Calculated properties

Within HSE06 on r2SCAN geometries, a Zn atom (bonded to 4 O; 3.59 Å from the defect) at an O vacancy holding one H (charge -1; as H on metal; the missing O was bonded to 2 Ga and 1 Zn; nearest metals Zn at 1.7 Å, Ga at 1.7 Å, Ga at 2.1 Å, Zn at 3.4 Å and Ga at 3.5 Å) in amorphous ternary oxide containing gallium and zinc in a mole ratio of 1 to 1 (remark: such values missed their lab check; a learned potential made the glass; metals trap two of the electrons) is found to have a ⁶⁷Zn C_Q of 34.1 MHz.

the reaction HfCpCl2* → HfCl2* + (Cp)* on Si-terminated HfSi(210) (axes b < c < a) was studied in r2SCAN+rVV10//rev-vdW-DF2 (remark: this method puts whole depositions too far uphill), where its reaction energy for separately adsorbed reactants and products equals 1.03 eV.

a shorted capacitor of polar (Pca21) ZrO2 (001) between Mo(110) electrodes (8 cation planes thick, bcc Mo strained to fit the film, abrupt single-domain model, polarization counted from cubic fluorite, with 1/2 O removed and 1/2 N added for each outermost cation at its top interface, polarized away from the top interface) was studied in TASK on r2SCAN+rVV10 geometries (remark: the same calculation in HSE06 missed its lab check), where its electron barrier height for polarization directed away from the interface equals 1.58 eV, its electron barrier height for polarization directed toward the interface equals 1.66 eV, its hole barrier Φ_h at the interface with negative bound polarization charge equals 3.53 eV and its E_F − E_V at the interface that the polarisation points towards equals 3.45 eV.

Within hybrid DFT (HSE06), interstitial H in the Si3N4/Si(111) interface region (amorphous Si3N4 layer, 0.8 Å away from interface 2, bonded to 1 nitrogen when the charge is +1 and to 1 silicon when it is -1) (remark: one site in one model; the H stays a proton, with its electrons on the stack's own atoms; this method missed its lab check) is found to have a defect effective U parameter centered on charge state 0 of 0.27 eV.